DFT results

Ag2CuNiF6 (No. 14) was studied in r²SCAN+U, where its Cu–F nearest-neighbor distance equals 1.92 angstrom, its Ni–F nearest-neighbor distance equals 1.98 angstrom and its Ag–F nearest-neighbor distance equals 2.43 angstrom.
Mg6Bi2PN (No. 225) was studied in hybrid DFT (HSE06), where its calculated minimum direct band gap equals 0.97 eV, its calculated band gap including spin-orbit coupling equals 0.55 eV and its calculated lowest direct bandgap including spin-orbit interaction equals 0.55 eV.